DFT results

PET-MAD-S 1.6 (machine-learned potential) run on monoclinic Ga2S2Se2Zn (No. 6) (remark: doubtful: it includes the strain energy of another functional's geometry) finished: ΔE_mix vs. R3m ZnGa2Se4 and R3m ZnGa2S4 = 7.661 meV/atom